DFT results

compound  symmetry  case  theory  volume per atom [Å³/atom]
MoZnAl2  I-4m2  -  optPBE-vdW  14.9
Zr5GeTa2C2  I4/mmm  -  r2SCAN  18.0
KMgNa$_2$P$_4$RbZn$_3$  Cm, No. 8  -  PET-OMAD-S (machine-learned potential)  22.0
NbS$_3$SeW  P3m1, No. 156  -  SCAN+rVV10  19.3
MgTiAuPt  F-43m  -  r2SCAN  16.4
MoNbTa  I4/mmm, No. 139  -  r2SCAN  17.1
Mn5CoPt2  I4/mmm  -  SevenNet-l3i5 (machine-learned potential)  12.5
GaIn$_2$N$_5$Y$_2$  R$\bar{3}$m, No. 166  biaxially strained by -0.75% in the (10$\bar{1}$0) plane  HSE06  12.5
GaIr$_2$Sc  Fm$\bar{3}$m, No. 225  biaxially strained by -1% in the (110) plane  SCAN+rVV10  14.4
Mg$_3$STe$_2$  Cc, No. 9  biaxially strained by +1.5% in the (001) plane  r2SCAN  30.1
CdMgSTe  Pm, No. 6  -  r2SCAN  29.4
AuCa$_2$Pd  Fm$\bar{3}$m, No. 225  -  AM05  22.1
ordered Ca$_{0.25}$Ba$_{0.75}$  Fm$\bar{3}$m, No. 225  -  PBEsol  52.9
MgSeTe$_3$Zn$_3$  R3m, No. 160  -  PET-MAD-S 1.6+D3(BJ) (machine-learned potential)  27.5
Ni3In2Sn  P6/mmm  -  HISS  16.7
Pb$_3$SeSn$_2$Te$_4$  I4mm, No. 107  1.5 GPa  r2SCAN  31.8